Simulation summary

Zn2Cr3GaSe8 (space group #166), neutral Ga self-interstitial (Ga_i), 28-atom cell, chemical potentials of the pure elements; MACE-MPA-0 (machine-learned potential) (remark: not the ground state); defect formation energy 0.96 eV